LAK on r2SCAN geometries gives an O atom (bonded to 3 In; 3.32 Å from the defect) at interstitial H (charge -1; as H on metal; nearest metals In at 1.7 Å, In at 2.2 Å, In at 2.6 Å, In at 2.8 Å and In at 2.9 Å) in In2O3 (amorphous) (remark: such values missed their lab check; a learned potential made the glass; usually not the lowest form at this charge) a ¹⁷O quadrupole coupling C_Q (eQV_zz/h) of 3.97 MHz. r2SCAN with semicore states gives an O atom (bonded to 4 Ga at 1.85 to 2.13 Å) (the higher in coupling of 2 such) in amorphous gallium-zinc oxide (5:1 Ga:Zn) (undefected host, quenched structure no. 8) (remark: such values missed their lab check; a learned potential made the glass) a ¹⁷O quadrupole coupling C_Q (eQV_zz/h) of 2.29 MHz. HSE06 on r2SCAN geometries gives an O atom (bonded to 4 In; 3.46 Å from the defect) at an O vacancy holding one H (charge -1; as H on metal; the missing O was bonded to 2 In, 1 Ga and 1 Zn; nearest metals Ga at 1.8 Å, In at 2.1 Å, In at 2.2 Å, Zn at 2.2 Å and In at 3.5 Å) in amorphous mixed oxide of indium, gallium and zinc in the atomic proportions 5:1:3 (remark: such values missed their lab check; a learned potential made the glass; it may ionize in a larger cell; metals trap two of the electrons, and in HSE06 such forms are almost never as stable as charge +1) a ¹⁷O quadrupole coupling C_Q (eQV_zz/h) of -2.23 MHz. HSE06 on r2SCAN geometries predicts that an O atom (bonded to 2 In and 2 Zn; 3.22 Å from the defect) at an O vacancy with one H 2.6 Å away (charge -1; as H on metal; the missing O was bonded to 2 In and 2 Zn; the metals nearest to the vacant site are In at 1.6 Å, In at 1.9 Å, Zn at 2.6 Å, Zn at 2.7 Å and Zn at 2.9 Å) in amorphous In-Ga-Zn oxide (In:Ga:Zn = 5:1:6) (remark: such values missed their lab check; a learned potential made the glass; it may ionize in a larger cell; metals trap two of the electrons, and in HSE06 such forms are almost never as stable as charge +1) has a ¹⁷O quadrupole coupling C_Q (eQV_zz/h) of 2.13 MHz. r2SCAN with semicore states gives an O atom (bonded to 1 In and 3 Zn at 1.90 to 2.18 Å) in amorphous indium-zinc oxide (2:1 In:Zn) (undefected host, quenched structure no. 4) (remark: such values missed their lab check; a learned potential made the glass) a ¹⁷O quadrupole coupling C_Q (eQV_zz/h) of 1.77 MHz. LAK on r2SCAN geometries predicts that an O atom (bonded to 1 In and 2 Ga; 3.46 Å from the defect) at interstitial H (charge -1; as H on metal; nearest metals Ga at 1.5 Å, Ga at 2.8 Å, Ga at 3.0 Å, Ga at 3.3 Å and In at 3.4 Å) in amorphous In-Ga oxide (In:Ga = 1:2) (remark: such values missed their lab check; a learned potential made the glass; usually not the lowest form at this charge) has a ¹⁷O quadrupole coupling C_Q (eQV_zz/h) of 4.31 MHz. r2SCAN with semicore states gives an O atom (bonded to 4 Zn at 1.94 to 2.03 Å) (the higher in coupling of 2 such) in amorphous In-Zn oxide (In:Zn = 1:5) (defect-free, quenched sample 5) (remark: such values missed their lab check; a learned potential made the glass) a ¹⁷O quadrupole coupling C_Q (eQV_zz/h) of -0.96 MHz. r2SCAN with semicore states gives an O atom (bonded to 2 In and 1 Ga at 1.82 to 2.19 Å) in amorphous mixed oxide of indium, gallium and zinc in the atomic proportions 3:1:1 (undefected host, quenched structure no. 7) (remark: such values missed their lab check; a learned potential made the glass) a ¹⁷O quadrupole coupling C_Q (eQV_zz/h) of 3.77 MHz. HSE06 on r2SCAN geometries predicts that an O atom (bonded to 2 In and 2 Zn; 2.99 Å from the defect) at interstitial H (charge -1; as a hydroxyl; nearest metals Zn at 2.5 Å, In at 2.8 Å, Zn at 2.9 Å, Zn at 3.1 Å and In at 3.1 Å) in amorphous In-Zn oxide (In:Zn = 1:2) (remark: such values missed their lab check; a learned potential made the glass; it may ionize in a larger cell; metals trap two of the electrons, and in HSE06 such forms are almost never as stable as charge +1) has a ¹⁷O quadrupole coupling C_Q (eQV_zz/h) of -4.03 MHz. DFT (r2SCAN) gives an O atom (bonded to 1 In, 1 Ga and 1 Zn; 2.61 Å from the defect) at an O vacancy (charge +2; the missing O was bonded to 2 In and 2 Zn; nearest metals Zn at 1.8 Å, In at 2.3 Å, In at 2.3 Å, Zn at 2.8 Å and Ga at 3.3 Å) in amorphous mixed oxide of indium, gallium and zinc in the atomic proportions 1:1:2 (remark: such values missed their lab check; a learned potential made the glass) a ¹⁷O quadrupole coupling C_Q (eQV_zz/h) of 4.35 MHz and a η_Q of 0.34. HSE06 on r2SCAN geometries predicts that an O atom (bonded to 2 In and 1 Ga; 3.85 Å from the defect) at an O vacancy (charge +2; the missing O was bonded to 2 In and 2 Ga; nearest metals Ga at 2.0 Å, Ga at 2.1 Å, In at 2.4 Å, In at 2.5 Å and Ga at 3.2 Å) in amorphous indium-gallium oxide (1:1 In:Ga) (remark: such values missed their lab check; a learned potential made the glass) has a ¹⁷O quadrupole coupling C_Q (eQV_zz/h) of 5.12 MHz. DFT (r2SCAN) predicts that an O atom (bonded to 3 Ga; 3.06 Å from the defect) at interstitial H (charge -1; as a hydroxyl; nearest metals Ga at 2.4 Å, Ga at 2.4 Å, Ga at 2.5 Å, In at 2.6 Å and Ga at 2.8 Å) in amorphous mixed oxide of indium, gallium and zinc in the atomic proportions 1:4:1 (remark: such values missed their lab check; a learned potential made the glass; metals trap two of the electrons, and in HSE06 such forms are almost never as stable as charge +1; includes a lasting rearrangement of the glass) has a ¹⁷O quadrupole coupling C_Q (eQV_zz/h) of 6.16 MHz and a η_Q of 0.45. LAK on r2SCAN geometries gives an O atom (bonded to 1 In, 1 Ga and 1 Zn; 3.20 Å from the defect) at interstitial H (charge -1; as a hydroxyl; nearest metals Zn at 2.2 Å, Ga at 2.2 Å, In at 2.7 Å, Zn at 2.8 Å and Ga at 3.1 Å) in amorphous mixed oxide of indium, gallium and zinc in the atomic proportions 1:2:1 (remark: such values missed their lab check; a learned potential made the glass; metals trap two of the electrons, and in HSE06 such forms are almost never as stable as charge +1) a ¹⁷O quadrupole coupling C_Q (eQV_zz/h) of 4.60 MHz. LAK on r2SCAN geometries gives an O atom (bonded to 3 In and 1 Zn; 2.79 Å from the defect) at an O vacancy holding one H (charge -1; as H on metal; the missing O was bonded to 3 In; nearest metals In at 1.4 Å, In at 2.2 Å, In at 2.6 Å, In at 3.6 Å and Ga at 3.8 Å) in amorphous In-Ga-Zn oxide (In:Ga:Zn = 4:1:1) (remark: such values missed their lab check; a learned potential made the glass; metals trap two of the electrons, and in HSE06 such forms are almost never as stable as charge +1; includes a lasting rearrangement of the glass; the sign means little, as η is near 1) a ¹⁷O quadrupole coupling C_Q (eQV_zz/h) of -2.63 MHz. HSE06 on r2SCAN geometries predicts that an O atom (bonded to 3 In; 3.92 Å from the defect) at an O vacancy with one H 3.2 Å away (charge -1; as H on metal; the missing O was bonded to 4 In; the metals nearest to the vacant site are In at 1.8 Å, In at 1.8 Å, In at 2.4 Å, In at 3.8 Å and In at 3.8 Å) in amorphous In-Ga oxide (In:Ga = 3:1) (remark: such values missed their lab check; a learned potential made the glass; metals trap two of the electrons, and in HSE06 such forms are almost never as stable as charge +1) has a ¹⁷O quadrupole coupling C_Q (eQV_zz/h) of 3.20 MHz. LAK on r2SCAN geometries predicts that an O atom (bonded to 2 In and 1 Ga; 3.92 Å from the defect) at an O vacancy holding one H (charge +1; as H on metal; the missing O was bonded to 4 In; nearest metals In at 2.1 Å, In at 2.1 Å, In at 2.4 Å, In at 2.5 Å and Ga at 3.4 Å) in amorphous In-Ga oxide (In:Ga = 2:1) (remark: such values missed their lab check; a learned potential made the glass) has a ¹⁷O quadrupole coupling C_Q (eQV_zz/h) of 4.94 MHz. LAK on r2SCAN geometries predicts that an O atom (bonded to 1 In and 3 Zn; 2.85 Å from the defect) at an O vacancy (charge +2; the missing O was bonded to 3 In and 1 Zn; nearest metals Zn at 2.4 Å, In at 2.4 Å, In at 2.5 Å, In at 2.7 Å and In at 2.9 Å) in amorphous mixed oxide of indium, gallium and zinc in the atomic proportions 1:3:6 (remark: such values missed their lab check; a learned potential made the glass; includes a lasting rearrangement of the glass) has a ¹⁷O quadrupole coupling C_Q (eQV_zz/h) of -1.98 MHz. LAK on r2SCAN geometries predicts that an O atom (bonded to 3 Ga at 1.83 to 1.89 Å) in amorphous gallium-zinc oxide (2:1 Ga:Zn) (undefected host, quenched structure no. 6) (remark: such values missed their lab check; a learned potential made the glass) has a ¹⁷O quadrupole coupling C_Q (eQV_zz/h) of 4.40 MHz. LAK on r2SCAN geometries predicts that an O atom (bonded to 2 In, 1 Ga and 1 Zn at 1.93 to 2.27 Å) in amorphous mixed oxide of indium, gallium and zinc in the atomic proportions 3:2:1 (undefected host, quenched structure no. 7) (remark: such values missed their lab check; a learned potential made the glass) has a ¹⁷O quadrupole coupling C_Q (eQV_zz/h) of 2.99 MHz. LAK on r2SCAN geometries gives an O atom (bonded to 2 In, 1 Ga and 1 Zn; 2.79 Å from the defect) at an O vacancy holding one H (charge +1; as H on metal; the missing O was bonded to 2 In, 1 Ga and 1 Zn; nearest metals In at 2.0 Å, Zn at 2.1 Å, In at 2.4 Å, Ga at 3.0 Å and Ga at 3.3 Å) in amorphous mixed oxide of indium, gallium and zinc in the atomic proportions 1:3:2 (remark: such values missed their lab check; a learned potential made the glass) a ¹⁷O quadrupole coupling C_Q (eQV_zz/h) of 3.16 MHz. LAK on r2SCAN geometries gives an O atom (bonded to 3 In and 1 Zn; 3.09 Å from the defect) at interstitial H (charge -1; as H on metal; nearest metals Zn at 1.6 Å, Zn at 1.8 Å, Zn at 3.0 Å, Zn at 3.6 Å and Ga at 3.7 Å) in amorphous In-Ga-Zn oxide (In:Ga:Zn = 3:1:2) (remark: such values missed their lab check; a learned potential made the glass; usually not the lowest form at this charge; includes a lasting rearrangement of the glass) a ¹⁷O quadrupole coupling C_Q (eQV_zz/h) of -2.07 MHz. DFT (r2SCAN) gives an O atom (bonded to 3 In; to 3 In and 1 Ga without the defect; 3.75 Å from the defect) at interstitial H (charge +1; as a hydroxyl; nearest metals Zn at 2.5 Å, In at 2.6 Å, In at 2.7 Å, Zn at 2.9 Å and In at 3.1 Å) in amorphous mixed oxide of indium, gallium and zinc in the atomic proportions 2:1:2 (remark: such values missed their lab check; a learned potential made the glass) a ¹⁷O quadrupole coupling C_Q (eQV_zz/h) of 3.26 MHz and a η_Q of 0.71. r2SCAN with semicore states gives an O atom (bonded to 1 In and 2 Ga at 1.81 to 2.20 Å) in amorphous In-Ga-Zn oxide (In:Ga:Zn = 2:3:1) (defect-free, quenched sample 6) (remark: such values missed their lab check; a learned potential made the glass) a ¹⁷O quadrupole coupling C_Q (eQV_zz/h) of -3.66 MHz. HSE06 on r2SCAN geometries gives an O atom (bonded to 3 In and 1 Zn; 3.45 Å from the defect) at an O vacancy holding two H (charge +2; as one H on metal and a hydroxyl; the missing O was bonded to 2 In and 1 Ga; nearest metals Ga at 1.8 Å, In at 2.0 Å, In at 2.3 Å, In at 3.2 Å and In at 3.5 Å) in amorphous mixed oxide of indium, gallium and zinc in the atomic proportions 10:1:1 (remark: such values missed their lab check; a learned potential made the glass; the sign means little, as η is near 1) a ¹⁷O quadrupole coupling C_Q (eQV_zz/h) of 2.45 MHz.